First-principles data

ferroelectric o-phase (Pca21) Hf$_{0.5}$Zr$_{0.5}$O$_{2}$ (001) layer between two grounded Mo (110) contacts, 8 cation planes thick, ordered alloy, bcc Mo strained to fit the film, abrupt single-domain model, polarization counted from cubic fluorite, with Ta in place of the metal of the electrode's first plane at its top interface, polarized away from the top interface, at the interface that the polarization points toward
functional: r2SCAN+rVV10
remark: not checked against measurements; the film reconstructed here
areal number density of film O to electrode Mo contacts: 11.4 per nm²
min. contact length (film O to electrode Mo): 2.12 Å
mean contact distance d(O_film–Mo_electrode): 2.17 Å
areal number density of film Hf to electrode Mo contacts: 13.9 per nm²
min. contact length (film Hf to electrode Mo): 2.79 Å
mean contact distance d(Hf_film–Mo_electrode): 3.26 Å